Simulation summary

Al₅Pt (space group P4/mmm), in the unit cell of NiAl₅ / PBE / mean distance to the nearest neighbour 2.723 Å / mean distance from the Pt site to its 12 nearest neighbours 2.711 Å